Computed values

Na3Cr4O8 [R3m] by GGA-PBE → heat of formation -1.86 eV atom⁻¹
Pb7Mn2O11 [R3] by r2SCAN+U → highest magnetic moment on any atom 2.63 μB, saturation magnetic polarisation Js 0.00 T, energy by which FM order is favored over the best competing order -35 meV per magnetic atom